DFT results

ZrSiC$_2$ (P6$_3$mc), +3% biaxial strain in the (0001) plane, other dimensions held by DFT-PBEsol (remark: doubtful) -> static dielectric constant κ 19.5
C$_7$Si$_5$ (C2) by DFT-PBEsol -> electronic DOS in a window of about ±0.4 eV centered on the Fermi energy 0.049 states/eV per atom, VRH shear modulus G 175.7 GPa, VRH Young's modulus 417.1 GPa, Poisson's ratio (Hill) 0.187, empirically predicted hardness H$_V$ 26.54 GPa, longitudinal sound speed in the polycrystalline material 11.93 km s⁻¹
A-type Lu2O3 (P-3m1) by DFT-PBEsol -> electron band mass 0.39 m_e
Co$_6$PdNi (Pm) by EAM (force field) -> lowest ω$_{opt}$(Γ) (< 0 if imaginary) 75.43 cm^-1
CuGa$_5$Se$_8$ (P$\bar{4}$2m), -2.4% uniaxial strain along [110] by DFT-PBEsol -> cell volume per atom 23.1 Å3/atom
ordered PtSe$_{1.5}$Te$_{0.5}$ (P3m1), -1.6% biaxial strain in the (0001) plane by vdW-DF-C09 -> cell volume per atom 21.4 Å3/atom
rocksalt KBr (Fm$\bar{3}$m) by DFT-r2SCAN -> K$_0$ 16 GPa; vs observed: bulk modulus = 14.8 GPa
TiTaNbRu$_3$ (Amm2), -3.6% biaxial strain in the (010) plane by DFT-r2SCAN -> maximum distance from Ti to its first-shell neighbors 2.733 angstrom, lattice strain perpendicular to the (010) planes 4.041 %
ordered Sn$_{0.5625}$Si$_{0.4375}$ (Cm), +3.6% biaxial strain in the (001) plane by DFT-PBEsol -> maximum distance from Si to its first-shell neighbors 2.688 angstrom, lattice strain perpendicular to the (001) planes -3.426 %
ordered Cd$_{0.5}$Hg$_{0.5}$S$_{0.5}$Se$_{0.5}$ (P3m1) by DFT-PBEsol -> ΔE$_f$ -0.37 eV/atom
Mo2VN3 (Cmc21) by DFT-r2SCAN -> cell volume per atom 9.5 Å3/atom
ordered PtSi$_{0.5}$Ge$_{0.5}$ (Pmc2$_1$), -0.5% biaxial strain in the (001) plane by DFT-PBE -> electronic DOS in a window of about ±0.2 eV centered on the Fermi energy 0.246 states/eV per atom, E(ε) − E(0) 0.628 meV atom⁻¹, half-trace of the in-plane stress tensor (compression negative) -1.117 GPa
ordered GaP$_{0.25}$As$_{0.75}$ (Amm2) by DFT-PBEsol -> configurational energy (Pmm2 ordering taken as zero) 2.401 meV atom⁻¹
Zr$_6$CN$_5$ (C2/m), +1.5% biaxial strain in the (010) plane, other dimensions held by DFT-PBE -> nearest-neighbor distance averaged over all atoms 2.308 angstrom, shortest C–X distance (X in the first shell) 2.308 angstrom, maximum distance from C to its first-shell neighbors 2.322 angstrom
AlSb (F-43m) by DFT-PBE -> unit cell dimension a 6.225 angstrom, density 4.096 g/cm3, nearest-neighbor distance averaged over all atoms 2.695 angstrom; vs observed: a = 6.1 Å (zinc blende), density = 4.26 g/cm³ (cubic, 298 K)
PdPt2Te3 (Cmc21) by DFT-PBEsol (remark: doubtful: it includes the strain energy of another functional's geometry) -> ΔE$_f$ -0.22 eV/atom